Relaxed structures from a DFT study of the aqueous cleavage of the Si-O bond of Si(OH)3-OH by F⁻; 4 further explicit waters

They can include metastable forms and fragments. Learned potentials proposed many of the starting structures.

The reactants' complex (1 F, 12 H, 8 O and 1 Si atoms, charge -1, singlet), relaxed in B3LYP-D4 in a continuum of water:
22
pbc="F F F"
O -0.264 -1.924 0.925
Si -1.409 -0.825 1.341
O -2.333 -0.393 0.067
O -0.735 0.45 2.104
O -2.491 -1.544 2.346
F 1.386 1.465 1.111
O 2.056 -0.772 0.091
O 0.278 2.81 -0.807
O -1.037 0.698 -1.989
O 1.136 -0.964 -2.485
H 0.624 -1.587 0.644
H -1.866 0.011 -0.719
H 0.104 0.864 1.733
H -2.163 -1.885 3.191
H 2.92 -1.072 0.407
H 1.899 0.138 0.49
H 0.717 2.335 -0.045
H -0.337 3.435 -0.394
H -0.294 0.09 -2.217
H -0.593 1.492 -1.6
H 1.54 -0.936 -1.584
H 0.863 -1.886 -2.608

The products' complex (1 F, 12 H, 8 O and 1 Si atoms, charge -1, singlet), relaxed in B3LYP-D4 in a continuum of water:
22
pbc="F F F"
O 0.959 2.253 -0.897
Si 1.426 1.273 0.339
O 0.349 1.049 1.474
O 2.076 -0.109 -0.278
O -0.425 0.953 -2.836
F 2.725 2.077 0.919
O -1.662 -0.839 -1.219
O -2.181 1.002 0.772
O 0.384 -2.24 0.094
O -0.061 -1.288 2.567
H 0.46 1.812 -1.633
H 0.215 -2.068 1.059
H 1.539 -0.931 -0.18
H -0.869 0.238 -2.304
H -1.918 -0.2 -0.508
H -0.975 -1.405 -0.802
H -2.409 1.861 0.387
H 0.177 0.486 -3.435
H 0.624 -3.175 0.016
H -1.214 1.084 1.049
H 0.639 -1.469 3.211
H 0.14 -0.365 2.202

An intermediate (1 F, 12 H, 8 O and 1 Si atoms, charge -1, singlet), relaxed in B3LYP-D4 in a continuum of water:
22
pbc="F F F"
O -0.598 -1.488 0.284
Si -0.59 -0.627 -1.17
O 0.377 0.756 -1.3
O -1.968 0.307 -0.645
O -1.407 -1.173 -2.532
F 0.802 -1.61 -1.634
O -1.947 1.515 1.771
O 3.174 -1.31 -0.213
O 1.511 -0.606 1.955
O 0.743 1.99 1.198
H -1.359 -1.268 0.842
H 1.271 0.571 -1.624
H -2.32 0.908 -1.317
H -0.871 -1.75 -3.095
H -2.015 1.091 0.873
H -2.551 2.272 1.741
H 2.727 -1.033 0.618
H 2.419 -1.477 -0.811
H 1.341 0.354 1.81
H 0.781 -1.028 1.451
H -0.186 1.949 1.521
H 0.665 1.656 0.276

An intermediate (1 F, 12 H, 8 O and 1 Si atoms, charge -1, singlet), relaxed in B3LYP-D4 in a continuum of water:
22
pbc="F F F"
O -1.264 0.733 -0.926
Si -0.81 1.834 0.207
O -1.398 1.693 1.77
O 0.386 2.943 -0.173
O 0.624 0.77 0.854
F -2.064 2.919 -0.233
O 0.198 -1.284 -1.706
O -0.055 -1.458 2.083
O -0.231 -3.143 0.002
O 2.304 -0.085 -0.956
H -0.68 -0.052 -1.192
H -2.237 2.156 1.899
H 0.038 3.742 -0.592
H 1.333 0.512 0.18
H 0.056 -1.494 -2.639
H -0.047 -2.449 -0.736
H -0.94 -1.379 2.469
H 0.352 -0.073 1.333
H 0.518 -3.756 -0.023
H -0.144 -2.135 1.354
H 2.55 0.602 -1.593
H 1.511 -0.596 -1.381
